Within r2SCAN-D4/SMD//B3LYP-D4, the reaction of H3O⁺(aq) with the SiO2 model cluster Si(OH)2F-OSi(OH)3 that hydrolyzes the Si–O bond (1 further explicit water, etchant at 1 mol/L, associative path) (remark: this method missed its lab check; with so few waters the separated reactants lie too high, so the etchant seems too reactive) is found to have a G_rel of the reactant complex (RC) at 25 °C, with the infinitely separated reactants set to zero of 26.9 kJ/mol, a free energy of the Si–O bond-forming transition state TS1 relative to the isolated reactants at 25 °C of 62.4 kJ/mol, a Gibbs free energy of the first intermediate (adduct) relative to the separated reactants at 25 °C of 61.0 kJ/mol, a Gibbs free energy of the second transition state (H transfer) relative to the separated reactants at 25 °C of 86.8 kJ/mol, a free energy of intermediate 2 (an adduct) with respect to the isolated reactants at 25 °C of 89.2 kJ/mol and a G_rel of the 3rd TS (H transfer, T = 25 °C, zero at separated reactants) of 88.1 kJ/mol.
the aqueous cleavage of the Si-O bond of Si(OSiH3)(OH)2-OSiH3 (a cluster model of SiO2) by H3PO4 (no further explicit waters, etchant at 1 mol/L, associative path) was studied in LC-ωPBE-D3(BJ)/SMD//B3LYP-D4 (remark: this method missed its lab check), where its G_rel of the reactant complex (RC) at 25 °C, with the infinitely separated reactants set to zero equals 14.9 kJ/mol, its Gibbs energy of activation for TS1 measured from the separated reactants (Si-O formation and H transfer, 25 °C) equals 74.2 kJ/mol, its ΔGIM relative to the sum of the isolated reactants (adduct intermediate, T = 25 °C) equals 60.3 kJ/mol and its Gibbs free energy of the product complex relative to the separated reactants at 25 °C equals 23.9 kJ/mol.
aqueous Si-O scission with F⁻ as the etching species (Si(OH)2F-OSiH3 cluster for SiO2) (6 further explicit waters, etchant at 1 mol/L, associative path) was studied in ωB97M-V/SMD//B3LYP-D4 (remark: this method missed its lab check), where its G_rel of the reactant complex (RC) at 25 °C, with the infinitely separated reactants set to zero equals 1.0 kJ/mol, its free energy of the Si–F bond-forming transition state TS1 relative to the isolated reactants at 25 °C equals 22.6 kJ/mol, its ΔGIM relative to the sum of the isolated reactants (adduct intermediate, T = 25 °C) equals -6.6 kJ/mol, its ΔG of TS2 vs. separated reactants (Si–O cleavage, 25 °C) equals 56.2 kJ/mol and its Gibbs free energy of the product complex relative to the separated reactants at 25 °C equals 18.1 kJ/mol.
the cleavage of the Sc–N bond by HCl in water for the Sc(OH)F(H2O)-NHSc(OH)2(H2O) cluster model of ScN (3 further explicit waters, etchant at 1 mol/L, its parts already together, a path on which the metal first binds the new group) was studied in LC-ωPBE-D3(BJ)/SMD//B3LYP-D4 (remark: this method missed its lab check; includes the metal's uptake of water; the metal may hold too few waters; forms with a further bridge, which can be much lower, were left out), where its G_rel of the reactant complex (RC) at 25 °C, with the infinitely separated reactants set to zero equals -122.1 kJ/mol, its free energy of the Sc–Cl bond-forming transition state TS1 relative to the isolated reactants at 25 °C equals -86.7 kJ/mol, its Gibbs free energy of the intermediate (bond intact, new non-water ligand on the metal) relative to the separated reactants at 25 °C equals -128.6 kJ/mol, its ΔG(TS2, Sc–N cleavage + H transfer) vs. separated reactants at 25 °C equals -77.0 kJ/mol and its Gibbs free energy of the product complex relative to the separated reactants at 25 °C equals -183.3 kJ/mol.
Within ωB97M-V/SMD//B3LYP-D4, the oxidation of the Si–Ge bond in SiH(GeH3)2-GeH3 (a cluster model of SiGe) by aqueous H2O2 in the presence of HCl (3 further explicit waters, etchant at 1 mol/L, its parts already together, one-step oxidation) (remark: this method missed its lab check) is found to have a G_rel of the reactant complex (RC) at 25 °C, with the infinitely separated reactants set to zero of 25.5 kJ/mol, a TS free energy vs. isolated reactants (Si-O and Ge-O made, Si-Ge and O-O broken, with 2 H transfers) at 25 °C of 141.2 kJ/mol and a Gibbs free energy of the product complex relative to the separated reactants at 25 °C of -394.8 kJ/mol.
Within LC-ωPBE-D3(BJ)/SMD//B3LYP-D4, H2F3⁻-mediated Si–N bond breaking in the Si(NH2)2(OH)-N(SiH3)2 cluster model of silicon nitride in water (3 further explicit waters, etchant at 1 mol/L, associative path) (remark: this method missed its lab check) is found to have a G_rel of the reactant complex (RC) at 25 °C, with the infinitely separated reactants set to zero of 0.2 kJ/mol, a Gibbs energy of activation for TS1 measured from the separated reactants (Si-F formation and H transfer, 25 °C) of 35.6 kJ/mol, a Gibbs free energy of the first intermediate (adduct) relative to the separated reactants at 25 °C of -24.4 kJ/mol, a ΔG(separated reactants → TS2) at 25 °C with 2 H transfers in TS2 of -5.8 kJ/mol, a free energy of intermediate 2 (an adduct) with respect to the isolated reactants at 25 °C of -35.8 kJ/mol and a G(INT3, adduct) − G(separated reactants) at 25 °C of -80.5 kJ/mol.
the aqueous cleavage of the Si-H bond of Si(CH3)3-H (a cluster model of hydrogen-rich SiC or SiCO) by water (3 further explicit waters, in pure water, direct path with no adduct) was studied in r2SCAN-D4/SMD//B3LYP-D4 (remark: this method missed its lab check), where its G_rel of the reactant complex (RC) at 25 °C, with the infinitely separated reactants set to zero equals 19.3 kJ/mol, its Gibbs free energy of the first transition state (Si-O bond formation and Si-H bond cleavage) relative to the separated reactants at 25 °C equals 153.8 kJ/mol, its G(intermediate) − G(separated reactants) at 25 °C (bond broken, new group on the center) equals 141.2 kJ/mol, its Gibbs free energy of the second transition state (H transfer) relative to the separated reactants at 25 °C equals 150.5 kJ/mol and its Gibbs free energy of the product complex relative to the separated reactants at 25 °C equals -63.7 kJ/mol.
the aqueous cleavage of the Ti-O bond of Ti(OH)3-OTi(OH)3 (a cluster model of TiO2) by F⁻ (no further explicit waters, etchant at 1 mol/L, a path on which the metal first binds the new group) was studied in ωB97M-V/SMD//B3LYP-D4 (remark: this method missed its lab check; includes the metal's uptake of water; the metal may hold too few waters; with so few waters the separated reactants lie too high, so the etchant seems too reactive; forms with a further bridge, which can be much lower, were left out), where its G_rel of the reactant complex (RC) at 25 °C, with the infinitely separated reactants set to zero equals -67.6 kJ/mol, its free energy of the Ti–F bond-forming transition state TS1 relative to the isolated reactants at 25 °C equals -51.0 kJ/mol, its Gibbs free energy of the intermediate (bond intact, new non-water ligand on the metal) relative to the separated reactants at 25 °C equals -89.4 kJ/mol, its ΔG of TS2 vs. separated reactants (Ti–O cleavage, 25 °C) equals -44.4 kJ/mol and its Gibbs free energy of the product complex relative to the separated reactants at 25 °C equals -63.7 kJ/mol.
Within ωB97M-V/C-PCM//B3LYP-D4, the cleavage of the Sc–N bond by H3PO4 in water for the ScCl2(H2O)-NHSc(OH)2(H2O) cluster model of ScN (3 further explicit waters, etchant at 1 mol/L, a path on which the metal first binds the new group) (remark: this method missed its lab check; includes the metal's uptake of water; the metal may hold too few waters; forms with a further bridge, which can be much lower, were left out) is found to have a G_rel of the reactant complex (RC) at 25 °C, with the infinitely separated reactants set to zero of -139.0 kJ/mol, a free energy of the Sc–O bond-forming transition state TS1 relative to the isolated reactants at 25 °C of -118.0 kJ/mol, a Gibbs free energy of the intermediate (bond intact, new non-water ligand on the metal) relative to the separated reactants at 25 °C of -184.5 kJ/mol and a Gibbs free energy of the product complex relative to the separated reactants at 25 °C of -226.6 kJ/mol.
Within r2SCAN-D4/SMD//B3LYP-D4, the oxidation of the Si-Si linkage in SiH2(SiH3)-SiH3 (a molecular model of silicon) in aqueous media with H2O2 as the oxidant (4 further explicit waters, etchant at 1 mol/L, multistep oxidation) (remark: this method missed its lab check) is found to have a G_rel of the reactant complex (RC) at 25 °C, with the infinitely separated reactants set to zero of 28.3 kJ/mol, a ΔG (separated reactants → intermediate, bond uncleaved, T = 25 °C) of 81.2 kJ/mol, a free energy of the second transition state (formation of the Si-O bond with cleavage of the Si-Si and O-O bonds) with respect to the isolated reactants at 25 °C of 85.3 kJ/mol and a Gibbs free energy of the product complex relative to the separated reactants at 25 °C of -454.2 kJ/mol.
Within r2SCAN-D4/SMD//B3LYP-D4, Sn-O bond breaking by HF2⁻(aq) in SnO2 modeled as a Sn(OH)3-OSn(OH)3 cluster (3 further explicit waters, etchant at 1 mol/L, a path on which the metal first binds the new group) (remark: this method missed its lab check; includes the metal's uptake of water; the metal may hold too few waters; forms with a further bridge, which can be much lower, were left out) is found to have a G_rel of the reactant complex (RC) at 25 °C, with the infinitely separated reactants set to zero of -100.7 kJ/mol, a Gibbs energy of activation for TS1 measured from the separated reactants (Sn-F formation and H transfer, 25 °C) of -92.3 kJ/mol, a relative Gibbs energy of intermediate 1 (bond intact, new group other than H2O on the metal center, 25 °C, separated reactants = 0) of -134.2 kJ/mol, a ΔG(separated reactants → transition state 2) for forming the Sn–F bond at 25 °C of -99.5 kJ/mol, a G(INT2) − G(separated reactants) at 25 °C (bond intact, new non-aqua ligand on the metal) of -168.1 kJ/mol and a free energy of the third transition state (Sn-O bond breaking) with respect to the isolated reactants at 25 °C of -111.6 kJ/mol.
the aqueous cleavage of the Ge-Si bond of GeH(SiH3)2-SiH3 (a cluster model of SiGe) by F⁻ with NH4⁺ (3 further explicit waters, etchant at 1 mol/L, its parts already together, direct path with no adduct) was studied in r2SCAN-D4/SMD//B3LYP-D4 (remark: this method missed its lab check), where its G_rel of the reactant complex (RC) at 25 °C, with the infinitely separated reactants set to zero equals 27.5 kJ/mol, its Gibbs energy of the first transition state relative to the separated reactants (Ge-F forms, Ge-O forms and Ge-Si breaks, 25 °C) equals 183.0 kJ/mol, its G(intermediate) − G(separated reactants) at 25 °C (bond broken, new group on the center) equals 179.2 kJ/mol, its Gibbs free energy of the second transition state (H transfer) relative to the separated reactants at 25 °C equals 169.1 kJ/mol and its Gibbs free energy of the product complex relative to the separated reactants at 25 °C equals 61.0 kJ/mol.
Within PBE0-D3(BJ)/SMD//B3LYP-D4, the reaction Si(OH)3-OSn(OH)3 + H2O assisted by H3PO4 (aqueous Si–O cleavage, Sn silicate cluster model) (3 further explicit waters, etchant at 1 mol/L, associative path) (remark: this method missed its lab check; includes the metal's uptake of water; the metal may hold too few waters; forms with a further bridge, which can be much lower, were left out) is found to have a G_rel of the reactant complex (RC) at 25 °C, with the infinitely separated reactants set to zero of -48.1 kJ/mol and a Gibbs free energy of the first intermediate (adduct) relative to the separated reactants at 25 °C of 12.4 kJ/mol.
Within ωB97M-V/SMD//B3LYP-D4, N(CH3)4⁺-assisted Si–N cleavage by aqueous OH⁻ in the Si(CH3)2(NH2)-NHSiH3 model of SiCN (3 further explicit waters, etchant at 1 mol/L, its parts already together, associative path) (remark: this method missed its lab check) is found to have a G_rel of the reactant complex (RC) at 25 °C, with the infinitely separated reactants set to zero of 20.7 kJ/mol, a free energy of the Si–O bond-forming transition state TS1 relative to the isolated reactants at 25 °C of 63.9 kJ/mol, a ΔGIM relative to the sum of the isolated reactants (adduct intermediate, T = 25 °C) of 59.3 kJ/mol, a ΔG(TS2, Si–N cleavage + H transfer) vs. separated reactants at 25 °C of 79.5 kJ/mol and a Gibbs free energy of the product complex relative to the separated reactants at 25 °C of -24.6 kJ/mol.
Within r2SCAN-D4/SMD//B3LYP-D4, hydrolysis of the Ge–O bond in the GeO2 cluster model Ge(OH)3-OGe(OH)3 by H2O in aqueous solution (4 further explicit waters, in pure water, associative path) (remark: this method missed its lab check) is found to have a G_rel of the reactant complex (RC) at 25 °C, with the infinitely separated reactants set to zero of -1.3 kJ/mol, a Gibbs free energy of the first intermediate (adduct) relative to the separated reactants at 25 °C of 14.9 kJ/mol, a free energy of intermediate 2 (an adduct) with respect to the isolated reactants at 25 °C of 32.0 kJ/mol, a G(INT3, adduct) − G(separated reactants) at 25 °C of 21.3 kJ/mol and a Gibbs free energy of the product complex relative to the separated reactants at 25 °C of -1.7 kJ/mol.
Within ωB97M-V/SMD//B3LYP-D4, the cleavage of the Nb–O bond by H3PO4 in water for the NbO(OH)2-ONbO(OH)2 cluster model of Nb2O5 (3 further explicit waters, etchant at 1 mol/L, a path on which the metal first binds the new group) (remark: this method missed its lab check; includes the metal's uptake of water; the metal may hold too few waters; forms with a further bridge, which can be much lower, were left out) is found to have a G_rel of the reactant complex (RC) at 25 °C, with the infinitely separated reactants set to zero of -26.0 kJ/mol, a free energy of the Nb–O bond-forming transition state TS1 relative to the isolated reactants at 25 °C of -19.5 kJ/mol, a Gibbs free energy of the intermediate (bond intact, new non-water ligand on the metal) relative to the separated reactants at 25 °C of -62.5 kJ/mol, a ΔG of TS2 vs. separated reactants (Nb–O cleavage, 25 °C) of -23.3 kJ/mol and a Gibbs free energy of the product complex relative to the separated reactants at 25 °C of -39.8 kJ/mol.
Within r2SCAN-D4/SMD//B3LYP-D4, the aqueous cleavage of the Zn-Se bond of Zn(OH)(H2O)2-SeH (a cluster model of ZnSe) by HF (3 further explicit waters, etchant at 1 mol/L, a path on which the metal first binds the new group) (remark: this method missed its lab check; includes the metal's uptake of water; the metal may hold too few waters) is found to have a G_rel of the reactant complex (RC) at 25 °C, with the infinitely separated reactants set to zero of -42.1 kJ/mol, a free energy of the Zn–F bond-forming transition state TS1 relative to the isolated reactants at 25 °C of -18.8 kJ/mol, a Gibbs free energy of the intermediate (bond intact, new non-water ligand on the metal) relative to the separated reactants at 25 °C of -45.8 kJ/mol, a ΔG of TS2 vs. separated reactants (Zn–Se cleavage, 25 °C) of 14.1 kJ/mol and a Gibbs free energy of the product complex relative to the separated reactants at 25 °C of -6.4 kJ/mol.
the Si–C bond-breaking reaction between H2O and the organosilicate low-k model compound Si(OH)3-CH3 in the aqueous phase (6 further explicit waters, in pure water, dissociative path) was studied in LC-ωPBE-D3(BJ)/SMD//B3LYP-D4 (remark: this method missed its lab check), where its G_rel of the reactant complex (RC) at 25 °C, with the infinitely separated reactants set to zero equals 11.0 kJ/mol, its Gibbs energy of the first transition state relative to the separated reactants (Si-C breaks and 3 H transfers, 25 °C) equals 195.3 kJ/mol, its free energy of the bond-cleaved intermediate (no replacement group bound) with respect to the isolated reactants at 25 °C equals 121.0 kJ/mol and its Gibbs free energy of the product complex relative to the separated reactants at 25 °C equals -71.2 kJ/mol.
Within r2SCAN-D4/SMD//B3LYP-D4, the aqueous cleavage of the Si-O bond of Si(OH)F2-OSiH3 (a cluster model of SiO2) by OH⁻ (no further explicit waters, etchant at 1 mol/L, associative path) (remark: this method missed its lab check; with so few waters the separated reactants lie too high, so the etchant seems too reactive) is found to have a G_rel of the reactant complex (RC) at 25 °C, with the infinitely separated reactants set to zero of -90.7 kJ/mol, a Gibbs energy of activation for TS1 measured from the separated reactants (Si-O formation and H transfer, 25 °C) of -20.8 kJ/mol, a ΔGIM relative to the sum of the isolated reactants (adduct intermediate, T = 25 °C) of -115.9 kJ/mol, a ΔG of TS2 vs. separated reactants (Si–O cleavage, 25 °C) of -52.7 kJ/mol and a Gibbs free energy of the product complex relative to the separated reactants at 25 °C of -83.5 kJ/mol.
the B-O bond-breaking reaction of water with the borosilicate glass model B(OH)2-OSi(OH)3 in aqueous solution (4 further explicit waters, in pure water, associative path) was studied in ωB97M-V/SMD//B3LYP-D4 (remark: this method missed its lab check), where its G_rel of the reactant complex (RC) at 25 °C, with the infinitely separated reactants set to zero equals 9.1 kJ/mol, its free energy of the B–O bond-forming transition state TS1 relative to the isolated reactants at 25 °C equals 36.2 kJ/mol, its Gibbs free energy of the first intermediate (adduct) relative to the separated reactants at 25 °C equals 29.0 kJ/mol, its free energy of intermediate 2 (an adduct) with respect to the isolated reactants at 25 °C equals 51.3 kJ/mol, its ΔG‡(TS3) relative to separated reactants (B–O scission + 2 H transfers, 25 °C) equals 55.9 kJ/mol and its Gibbs free energy of the product complex relative to the separated reactants at 25 °C equals 14.1 kJ/mol.
the aqueous cleavage of the Si-N bond of Si(NHSiH3)2(NH2)-NH2 (a cluster model of silicon nitride) by water (helped by NH3) (3 further explicit waters, etchant at 1 mol/L, associative path) was studied in LC-ωPBE-D3(BJ)/SMD//B3LYP-D4 (remark: this method missed its lab check), where its G_rel of the reactant complex (RC) at 25 °C, with the infinitely separated reactants set to zero equals 18.5 kJ/mol, its Gibbs energy of activation for TS1 measured from the separated reactants (Si-O formation and H transfer, 25 °C) equals 67.0 kJ/mol, its Gibbs free energy of the first intermediate (adduct) relative to the separated reactants at 25 °C equals 66.7 kJ/mol, its free energy of intermediate 2 (an adduct) with respect to the isolated reactants at 25 °C equals 9.2 kJ/mol and its Gibbs free energy of the product complex relative to the separated reactants at 25 °C equals -28.4 kJ/mol.
Si–P rupture in SiF3–PH2 by OH⁻ in aqueous medium (cluster model, Si:P) (3 further explicit waters, etchant at 1 mol/L, associative path) was studied in DLPNO-CCSD(T)/CBS//B3LYP-D4 plus ωB97M-V/SMD solvation (remark: this method missed its lab check), where its G_rel of the reactant complex (RC) at 25 °C, with the infinitely separated reactants set to zero equals 32.0 kJ/mol, its Gibbs free energy of the first intermediate (adduct) relative to the separated reactants at 25 °C equals -69.0 kJ/mol, its ΔG of TS2 vs. separated reactants (Si–P cleavage, 25 °C) equals -16.8 kJ/mol, its Gibbs free energy of the second intermediate (bond cleaved, new group on the central atom) relative to the separated reactants at 25 °C equals -35.9 kJ/mol and its Gibbs free energy of the product complex relative to the separated reactants at 25 °C equals -157.6 kJ/mol.
Within r2SCAN-D4/SMD//B3LYP-D4, hydrolysis of the Si–N bond in the silicon nitride cluster model SiF3-NHSi(NH2)3 by water in aqueous solution (3 further explicit waters, in pure water, associative path) (remark: this method missed its lab check) is found to have a G_rel of the reactant complex (RC) at 25 °C, with the infinitely separated reactants set to zero of 5.8 kJ/mol, a Gibbs free energy of the first intermediate (adduct) relative to the separated reactants at 25 °C of 0.7 kJ/mol, a free energy of intermediate 2 (an adduct) with respect to the isolated reactants at 25 °C of -43.3 kJ/mol, a G_rel of the 3rd TS (H transfer, T = 25 °C, zero at separated reactants) of -0.4 kJ/mol, a G(INT3, adduct) − G(separated reactants) at 25 °C of -25.5 kJ/mol and a Gibbs energy ΔG of the fourth TS (silicon–nitrogen bond cleavage and hydrogen transfer) relative to the separate reactants at 25 °C of -14.2 kJ/mol.
Within LC-ωPBE-D3(BJ)/SMD//B3LYP-D4, water attack on the Si-O bond of Si(CH2OH)(OH)2-OSiH3 that cleaves it with H3PO4 assistance, in aqueous solution (cluster model of a low-k dielectric or silane monolayer) (3 further explicit waters, etchant at 1 mol/L, associative path) (remark: this method missed its lab check) is found to have a G_rel of the reactant complex (RC) at 25 °C, with the infinitely separated reactants set to zero of 6.3 kJ/mol, a ΔGIM relative to the sum of the isolated reactants (adduct intermediate, T = 25 °C) of 65.9 kJ/mol, a ΔG(TS2, Si–O cleavage + H transfer) vs. separated reactants at 25 °C of 70.0 kJ/mol and a Gibbs free energy of the product complex relative to the separated reactants at 25 °C of 22.3 kJ/mol.
Within ωB97M-V/SMD//B3LYP-D4, the Si–O cleavage reaction Si(CH3)(OH)2–OSi(OH)3 + F⁻ + NH4⁺ in water (cluster model of low-k OSG) (3 further explicit waters, etchant at 1 mol/L, its parts already together, associative path) (remark: this method missed its lab check) is found to have a G_rel of the reactant complex (RC) at 25 °C, with the infinitely separated reactants set to zero of 4.0 kJ/mol, a free energy of the Si–F bond-forming transition state TS1 relative to the isolated reactants at 25 °C of 48.8 kJ/mol, a ΔGIM relative to the sum of the isolated reactants (adduct intermediate, T = 25 °C) of 39.9 kJ/mol, a ΔG of TS2 vs. separated reactants (Si–O cleavage, 25 °C) of 58.3 kJ/mol and a Gibbs free energy of the product complex relative to the separated reactants at 25 °C of 30.9 kJ/mol.
hydrolysis of the Si–Ge bond in the SiGe cluster model SiH2(GeH3)-GeH3 by H2O in aqueous solution (no further explicit waters, etchant at 1 mol/L, direct path with no adduct) was studied in DLPNO-CCSD(T)/CBS//B3LYP-D4 plus ωB97M-V/SMD solvation (remark: this method missed its lab check), where its G_rel of the reactant complex (RC) at 25 °C, with the infinitely separated reactants set to zero equals 12.0 kJ/mol, its ΔGTS vs. isolated reactants (Si–O formation + Si–Ge scission + H transfer, T = 25 °C) equals 171.9 kJ/mol and its Gibbs free energy of the product complex relative to the separated reactants at 25 °C equals -30.0 kJ/mol.
the aqueous cleavage of the Si-O bond of SiF3-OSiH3 (a cluster model of SiO2) by H3PO4 (1 further explicit water, etchant at 1 mol/L, associative path) was studied in ωB97M-V/C-PCM//B3LYP-D4 (remark: this method missed its lab check), where its G_rel of the reactant complex (RC) at 25 °C, with the infinitely separated reactants set to zero equals 26.9 kJ/mol, its Gibbs free energy of the first intermediate (adduct) relative to the separated reactants at 25 °C equals 17.9 kJ/mol, its ΔG(separated reactants → transition state 2) for forming the Si–O bond at 25 °C equals 40.5 kJ/mol, its free energy of intermediate 2 (an adduct) with respect to the isolated reactants at 25 °C equals 35.3 kJ/mol, its G(INT3, adduct) − G(separated reactants) at 25 °C equals 39.2 kJ/mol and its relative Gibbs energy of TS4 (hydrogen transfer, 25 °C, separated reactants taken as zero) equals 44.1 kJ/mol.
Ge-Si bond breaking by OH⁻(aq) in SiGe modeled as a GeH2F-SiH3 cluster (3 further explicit waters, etchant at 1 mol/L, associative path) was studied in ωB97M-V/SMD//B3LYP-D4 (remark: this method missed its lab check), where its G_rel of the reactant complex (RC) at 25 °C, with the infinitely separated reactants set to zero equals 30.5 kJ/mol, its Gibbs free energy of the first intermediate (adduct) relative to the separated reactants at 25 °C equals -9.7 kJ/mol, its Gibbs free energy of the second intermediate (bond cleaved, new group on the central atom) relative to the separated reactants at 25 °C equals 74.1 kJ/mol, its Gibbs free energy of intermediate 3 (bond cleaved, new group on the central atom) relative to the separated reactants at 25 °C equals 77.8 kJ/mol, its relative Gibbs energy of TS4 (hydrogen transfer, 25 °C, separated reactants taken as zero) equals 83.1 kJ/mol and its Gibbs free energy of the product complex relative to the separated reactants at 25 °C equals -30.5 kJ/mol.
Si-Ge bond breaking by HF2⁻(aq) in SiGe modeled as a SiH2(GeH3)-GeH3 cluster (6 further explicit waters, etchant at 1 mol/L, associative path) was studied in PBE0-D3(BJ)/SMD//B3LYP-D4 (remark: this method missed its lab check), where its G_rel of the reactant complex (RC) at 25 °C, with the infinitely separated reactants set to zero equals 28.3 kJ/mol, its free energy of the Si–F bond-forming transition state TS1 relative to the isolated reactants at 25 °C equals 65.2 kJ/mol, its Gibbs free energy of the first intermediate (adduct) relative to the separated reactants at 25 °C equals 60.2 kJ/mol, its Gibbs free energy of the second intermediate (bond cleaved, new group on the central atom) relative to the separated reactants at 25 °C equals 90.5 kJ/mol, its Gibbs free energy of intermediate 3 (bond cleaved, new group on the central atom) relative to the separated reactants at 25 °C equals 88.6 kJ/mol and its Gibbs free energy of the product complex relative to the separated reactants at 25 °C equals -19.9 kJ/mol.
the NH3-facilitated reaction of water with GeH3-H that breaks the Ge–H bond in aqueous solution (3 further explicit waters, etchant at 1 mol/L, direct path with no adduct) was studied in DLPNO-CCSD(T)/CBS//B3LYP-D4 plus ωB97M-V/SMD solvation (remark: this method missed its lab check), where its G_rel of the reactant complex (RC) at 25 °C, with the infinitely separated reactants set to zero equals 29.5 kJ/mol, its ΔG‡ vs. separated reactants (Ge–O formation, Ge–H cleavage, H transfer, 25 °C) equals 165.1 kJ/mol and its Gibbs free energy of the product complex relative to the separated reactants at 25 °C equals 25.5 kJ/mol.
Si-Si bond cleavage in Si(SiH3)F2-SiH3 (a cluster model of silicon) by HF2⁻ in aqueous solution (no further explicit waters, etchant at 1 mol/L, associative path) was studied in ωB97M-V/C-PCM//B3LYP-D4 (remark: this method missed its lab check; with so few waters the separated reactants lie too high, so the etchant seems too reactive), where its G_rel of the reactant complex (RC) at 25 °C, with the infinitely separated reactants set to zero equals 21.8 kJ/mol, its ΔGIM relative to the sum of the isolated reactants (adduct intermediate, T = 25 °C) equals -17.2 kJ/mol, its G_TS2 − ΣG(isolated reactants) at 25 °C (cleavage of the Si–Si bond and transfer of H) equals 44.1 kJ/mol and its Gibbs free energy of the product complex relative to the separated reactants at 25 °C equals -161.5 kJ/mol.
the rupture of the Ti–O linkage of TiF3–OSi(OH)3 (a molecular model of titanium silicate) on reaction with H3PO4 in water (3 further explicit waters, etchant at 1 mol/L, a path on which the metal first binds the new group) was studied in PBE0-D3(BJ)/SMD//B3LYP-D4 (remark: this method missed its lab check; includes the metal's uptake of water; the metal may hold too few waters; forms with a further bridge, which can be much lower, were left out), where its G_rel of the reactant complex (RC) at 25 °C, with the infinitely separated reactants set to zero equals -29.1 kJ/mol, its free energy of the Ti–O bond-forming transition state TS1 relative to the isolated reactants at 25 °C equals -9.9 kJ/mol, its relative Gibbs energy of intermediate 1 (bond intact, new group other than H2O on the metal center, 25 °C, separated reactants = 0) equals -46.5 kJ/mol, its Gibbs free energy of the second transition state (H transfer) relative to the separated reactants at 25 °C equals -28.6 kJ/mol, its G(INT2) − G(separated reactants) at 25 °C (bond intact, new non-aqua ligand on the metal) equals -28.6 kJ/mol and its free energy of the third transition state (Ti-O bond breaking) with respect to the isolated reactants at 25 °C equals 0.1 kJ/mol.